First-principles data

[r²SCAN] Hf3Nb3Pt2 in Pmm2: elastic Debye temperature = 322.6 K
[PBEsol] rhombohedral Mg2ZrGeO6 in R3, No. 146: elastic Debye temperature = 679.8 K
[PET-MAD-S 1.6 (machine-learned potential)] ScAuSn in P-6m2: elastic Debye temperature = 219.3 K
[PBEsol] orthorhombic LuZr4In in Cmmm, No. 65: elastic Debye temperature = 227.2 K